Computed values

r2SCAN+rVV10 run on Lu-for-Al substitution at the (10-10) 180° domain wall of wurtzite-structure AlN, IDB* zigzag wall, q = 0, 185 Å² of wall per defect (remark: not checked against measurements) finished: E_b to the domain wall (positive if attractive) = 0.046 eV, unsigned energy difference of the defect between the two domains = 0.000 eV
PBEsol on r2SCAN+rVV10 geometries run on polar orthorhombic Pca2₁ ZrO2 with La on an Zr site paired with a vacant O site at the 180° domain wall on (100), opposite tetragonal pattern on the two sides of the wall, polar layers matched, in the +1 charge state, at (0, 0, 0) plus (-0.25, -0.25, 0.25) of the non-polar parent cell, 3-fold O position, 51 Å² wall area per defect (remark: not checked against measurements; a lower state, in which the wall leaves or distant rows reverse, isn't counted; the wall slides freely from some places; the wall is held partway through a step, so it depends on the defects' spacing; uncorrected for its images' field, which can attract the wall) finished: E_b to the domain wall (positive if attractive) = 0.940 eV
PBEsol on r2SCAN+rVV10 geometries run on N-for-O substitution at the (21-30) 180° domain wall of wurtzite-structure ZnO, IDB* with kinks 2.5 u.c. apart, migration step = shift of the existing kinks, q = -1, A_wall = 89 Å² per defect (remark: not checked against measurements; uncorrected for its images' field, which can attract the wall) finished: E_b to the domain wall (positive if attractive) = 0.028 eV, unsigned energy difference of the defect between the two domains = 0.000 eV
LDA on r2SCAN+rVV10 geometries run on Gd-for-Ga substitution at the (21-30) 180° domain wall of wurtzite-structure GaN, IDB* with kinks 2.5 u.c. apart, migration step = shift of the existing kinks, q = 0, A_wall = 87 Å² per defect (remark: not checked against measurements) finished: E_b to the domain wall (positive if attractive) = 0.155 eV, unsigned energy difference of the defect between the two domains = 0.000 eV
r2SCAN on r2SCAN+rVV10 geometries run on Si substituting for Hf at the 180° domain wall on (010) in ferroelectric orthorhombic (Pca2_1) HfO2, tetragonal pattern not reversed, polar layers in register, biaxially strained -2% across the polar axis, charge 0, defect at (0, 0, 0) of the non-polar parent's unit cell, 52 Å² of wall per defect (remark: not checked against measurements; the wall slides freely from some places; the wall is held partway through a step, so it depends on the defects' spacing) finished: E_b to the domain wall (positive if attractive) = 0.705 eV
HSE06 on r2SCAN+rVV10 geometries run on F dopant on the O sublattice at the (100)-plane 180° domain wall in tetragonal BaTiO3, coherently strained on SrTiO3, defect in the +1 charge state at (0.5, 0.5, 0) of the non-polar reference cell, areal defect density on the wall 1/65 Å⁻² (remark: not checked against measurements; the defect partly reverses its neighbours; uncorrected for its images' field, which can attract the wall) finished: E_b to the domain wall (positive if attractive) = 0.033 eV, unsigned energy difference of the defect between the two domains = 0.000 eV